Task: estimate the ωB97M-V//ωB97X-D3(BJ) result for the gas-phase dissociation AlH(SMe)⁺ → AlH + SMe⁺ (rearranged) (remark: not checked against measurements).
Answer: dissociation energy at 0 K 3.30 eV

Q: What does optB88-vdW//rev-vdW-DF2 give for the reaction CH3OH* → CH3O* + H* on Rh(111) precovered with 1.9 (EtCp) per nm² (1.57 nm² cell) (remark: the same calculation in rev-vdW-DF2 missed its lab check on clean surfaces' barriers)?
A: The activation barrier from the adsorbed reactant is 0.79 eV and the reverse activation barrier from the separately adsorbed products is 0.79 eV.

Q: What does LAK on r2SCAN+rVV10 geometries give for P3̅m1 HfS$_2$ with Ta at 1.7×10²¹ cm⁻³ on 11.1% of Hf sites (layered bulk, periodic dopants (q = 0), undoped r2SCAN+rVV10 cell, w/o SOC) (remark: not checked against measurements)?
A: The mean energy of the majority-spin Ta d level in the conduction band (above the valence band edge) is 1.63 eV, the bottom of the majority-spin Ta d level in the conduction band (above the valence band edge) is 1.30 eV, the top of the majority-spin Ta d level in the conduction band (above the valence band edge) is 1.90 eV, the filling of the majority-spin Ta d level in the conduction band is 30 % and the share on Ta of the majority-spin Ta d level in the conduction band is 50 %.

Task: estimate the HISS result for Al on Ga's site with added F near the interface of amorphous SiO$_2$ on amorphous InGaZnO$_4$ (model 2) (in the amorphous InGaZnO$_4$, 6.4 Å away from interface 1) (remark: one site in one model; the passivant doesn't stay bonded at the defect; includes a wider rearrangement of the stack; involves a charge at which the stack's own anions bond to each other; the same calculation in HSE06 missed its lab check).
Answer: transition level above valence band of amorphous InGaZnO4 (+2/-1) 1.86 eV

Q: What does r2SCAN-D4//ωB97X-D3(BJ) give for the gas-phase abstraction Co(tmeda)Cl$_2$ + O → Co(CH$_3$N(CH$_2$)CH$_2$CH$_2$N(CH$_3$)CH$_3$)Cl$_2$ + OH (tmeda: tetramethylethylenediamine) (remark: the same calculation in ωB97M-V missed its lab check on activation energies; the saddle lies below the separated products; spin-contaminated; a far lower saddle may exist)?
A: The activation enthalpy at 298 K (from separated reactants, doublet path) is -149.2 kJ/mol.

Task: estimate the HSE06 ΔSCF result for an In atom (bonded to 5 O at 2.03 to 2.26 Å; 3.2 Å from the defect's centre; 0.2 Å into the amorphous InGaZnO4 from the interface) at an O vacancy (charge +2; 1.9 Å into the amorphous HfO2 from the interface) in a stack of bilayer of a-HfO$_2$ on top of a-InGaZnO$_4$ (remark: atoms' shifts narrowly missed their lab check; one small model of the interface; includes a wider rearrangement of the stack; atoms move off their sites; the defect has rebonded away from its first site).
Answer: core-level In 3d binding-energy shift (relative to the mean line inside the amorphous InGaZnO4 without the defect) 0.31 eV

Task: estimate the r2SCAN meta-GGA result for an O atom (bonded to 1 In, 1 Ga and 2 Zn; 3.15 Å from the defect) at interstitial H (charge -1; as a hydroxyl; nearest metals In at 2.5 Å, In at 2.5 Å, Zn at 2.5 Å, In at 2.8 Å and In at 3.0 Å) in amorphous phase of In-Ga-Zn-O with 4:1:1 cation stoichiometry (remark: such values missed their lab check; a learned potential made the glass; metals trap two of the electrons, and in HSE06 such forms are almost never as stable as charge +1; includes a lasting rearrangement of the glass).
Answer: quadrupole coupling C_Q of ¹⁷O -1.33 MHz and field-gradient asymmetry η 0.66

Q: What does LDA on PBEsol geometries give for Pt randomly substituted for Co in cubic CoSi$_2$ (Fm-3m, no. 225) (defect-to-lattice-site ratio 12.1:100, corresponding to 36% of the cobalt positions)?
A: The density of states at the Fermi level is 0.26 states/(eV atom).

Task: estimate the r2SCAN meta-GGA result for Hf replacing Al in cubic IrAl (Pm-3m, no. 221).
Answer: Bader charge of Hf 1.81 e, magnetic moment of Hf 0 μB, relaxation volume 9.5 Å³, shortest Hf-Ir distance 2.66 Å and shortest Hf-Al distance 3.02 Å

Q: What does r2SCAN on r2SCAN+rVV10 geometries give for a free-standing (001) slab of antipolar orthorhombic (Pbca) Hf$_{0.5}$Zr$_{0.5}$O$_2$ with 6 cation layers (uncapped, strained +3% along both in-plane axes, Hf and Zr each occupying every other cation plane, face indexed on a 10.0 × 5.2 × 5.1 Å lattice) (remark: not checked against measurements; it may have no barrier to the lower form; only metastable)?
A: The surface energy (mean of both faces, relative to the equally strained crystal) is 1.66 J/m², the energy relative to the bulk monoclinic (P21/c) phase without strain is 598.1 meV per cation and the magnitude of the difference between its faces' vacuum levels is 0.16 eV.

Q: What does r2SCAN meta-GGA give for solute Pd atoms in tetragonal IrO$_2$ (P4$_2$/mnm, no. 136) (chemical potentials bounded by the elemental phases or spontaneous vacancy formation, competing compounds not considered) (remark: not checked against measurements)?
A: The equilibrium activation energy of diffusion as an interstitial, from its most stable site (Ir-rich) is 3.95 eV and the equilibrium activation energy of diffusion as an interstitial, from its most stable site (O-rich) is 6.81 eV.

Q: What does PBE0-D3(BJ)//ωB97X-D3(BJ) give for the gas-phase ligand exchange SnH3Cl + BH3 → SnH4 + BH2Cl (remark: not checked against measurements)?
A: The activation enthalpy at 298 K (from separated reactants, singlet path) is -11.2 kJ/mol.

Task: estimate the r2SCAN on r2SCAN+rVV10 geometries result for an N atom (in C6H18N3Sn; bonded to 2 C and Sn) of reacted Sn(NMe2)4 (split into C6H18N3Sn (on Ta) and C2H6N (on Ta)) on distorted cubic TaN(100) without adsorbates (surface coverage 0.65 nm⁻²) (remark: the thin slab distorts; the surface is metastable, as it has a lower form; other products may be lower).
Answer: Bader charge of N (ground state) -1.29 e

Q: What does r2SCAN+rVV10 on rev-vdW-DF2 geometries give for an ordered monolayer of the phosphonic acid C4H11O3P (R-PO(OH)2 → RPO3H* + H*, R = butyl, H* on a surface anion) on bare AlN(10-10) (3.24 molecules per nm², 1 per cell) (remark: not checked against measurements; protons moved, so the layer isn't quite the equation's product)?
A: The reaction energy per molecule (from the uncoated surface and the gas, negative if favourable) is -7.21 eV.

Task: estimate the r2SCAN ΔSCF on r2SCAN+rVV10 geometries result for a surface Hf atom (bonded to 5 O and N, and to F of the adsorbate; 1.1 Å below the adsorbate-free surface's top heavy atom; Hf-O 2.08 to 2.32 Å, Hf-N 2.23 Å, Hf-adsorbate F 1.97 Å) beside reacted ClF3 (split into ClF (with no bond to the surface) and 2 × F (on Hf)) on amino-functionalized (001) facet of monoclinic-phase HfO$_2$, carrying 3.8 NH$_2$ bridges and 3.8 OH bridges per nm² (surface coverage 0.95 nm⁻²) (remark: its lab check passed, but had no case like this; the surface is metastable, as it has a lower form; other products may be lower; less sure for a transition metal in a compound).
Answer: core-level Hf 4f7/2 binding-energy shift (relative to the substrate's own line) 0.30 eV, initial-state part of the Hf 4f7/2 shift (relative to the substrate's own line) 0.03 eV and final-state (screening) part of the Hf 4f7/2 shift (relative to the substrate's own line) 0.27 eV

Task: estimate the optB88-vdW//rev-vdW-DF2 result for the reaction Ni(Me-amd)2* → Ni(Me-amd)* + Me-amd* on Al/Ni-terminated NiAl(110) precovered with 2.4 Me-amd per nm² (1.64 nm² cell, Me-amd: N,N'-dimethylacetamidinate) (remark: the same calculation in rev-vdW-DF2 missed its lab check on clean surfaces' barriers; the barrier may be far too high, as the path may not begin at the reactant's lowest pose; the saddle has no imaginary mode on a rigid slab; any barrier to entering the layer is left out).
Answer: energy of the transition state relative to the gas-phase reactant -1.32 eV